At the r2SCAN+SOC level, Pd on the Rh site ($\mathrm{Pd_{Rh}}$) (site 2 of 3) in La$_2$Rh$_4$AgAs$_3$ (space group C222, no. 21) (1 out of 12) (remark: doubtful: it includes the strain energy of another functional's geometry) shows a substitution energy E$_{sub}$ of 0.38 eV.